crystal & system & theory & remark & energy of the transition state relative to the gas-phase reactant [eV] \\
\hline
*HCHO → *HCO + *H on Rh(111) predosed with chlorine to 6.0 atoms nm⁻² & surface cell area 1.01 nm² & RPBE//rev-vdW-DF2 & any barrier to entering the layer is left out & 0.39 \\